Formula & Symmetry & System & observed & Functional & Remark & Theoretical E_gap [eV] \\
\hline
Be4IrAl & F-43m & - & - & r²SCAN & - & 0.87 \\
Al5As4Sb & I-4m2 & - & - & DD-RSH-CAM & - & 1.84 \\
CdZn4S3Te2 & No. 160 & at p = 4 GPa & - & r²SCAN & - & 0.88 \\
Sc2TiAlC & No. 123 & - & - & rev-vdW-DF2 & - & 0.00 \\
NaTlS & No. 129 & - & - & rev-vdW-DF2 & - & 1.32 \\
SrOs2O6 & No. 162 & +1% (0001) biaxial strain & - & GGA-PBEsol & - & 0.00 \\
BaPtTe & P-6m2 & - & - & HSE & - & 0.00 \\
Hf3ZrSe5Te3 & No. 156 & fixed Hf3TiSe5Te3 cell & - & rVV10 & - & 0.00 \\
ZrTi3Co4Si4 & No. 107 & - & - & GGA-PBEsol & - & 0.00 \\
AuNO3 & No. 167 & - & - & HSE12s & - & 1.85 \\
YScAs2 & No. 166 & fixed YScSb2 cell & - & WC & - & 0.00 \\
Sn5Si7 & No. 156 & - & - & HSE & doubtful: the k-points may have missed a band edge, or a crossing of bands & 0.23 \\
SiSSe & No. 14 & - & - & DD-RSH-CAM & - & 4.43 \\
InAl4As3Sb2 & No. 44 & - & - & WC & - & 0.87 \\
CdZnPb2As4 & No. 82 & - & - & GGA-PBEsol & - & 0.00 \\
K2AuBr2Cl2 & Cmmm & -0.5% biaxial strain in the (001) plane & - & r²SCAN & - & 0.00 \\
YHfSb & No. 139 & - & - & HSE12s & - & 0.00 \\
RbLaAu2Br6 & No. 146 & fixed RbLaIn2Br6 cell & - & GW (G₀W₀@HSE06) & - & 4.08 \\
MgAl5 & No. 189 & fixed MgGa5 cell & - & r²SCAN & - & 0.00 \\
MgTaN2 & No. 141 & - & - & LDA (VWN) & - & 0.00 \\
Mg3CdS4 & No. 166 & - & - & r²SCAN & - & 2.42 \\
wurtzite boron monophosphide & - & -1.6% strain applied along the [0001] axis & unstrained BP (adamantine, F-43m): band gap 2.0 eV (300 K) & HSE & - & 1.79 \\
Li2AgSn & No. 225 & fixed Rh2AgSn cell & - & LDA & - & 0.00 \\
TaV2Mn & Immm & - & - & HSE & - & 0.00 \\
Cs2RbTlCl4 & No. 139 & +2% strain applied along the [001] axis & - & r²SCAN0 & - & 5.96 \\
CdGeN2 (cadmium germanium nitride) & No. 166 & - & - & rSCAN & - & 0.00 \\
MgAg2SiSe4 & No. 82 & - & - & HISS & - & 2.66 \\
Ba2SrS3 & No. 164 & - & - & B1WC & - & 3.15 \\
Zn2GeSiN4 & No. 121 & - & - & HISS+SOC & - & 4.16 \\
LuRuZn2 & I4/mmm & - & - & HSE & - & 0.00 \\
MoPtNi2 & Pmm2 & - & - & LDA & - & 0.00 \\
K5H4F & No. 166 & [0001]–[11-20] shear strain: +2.4% & - & r²SCAN & - & 3.89 \\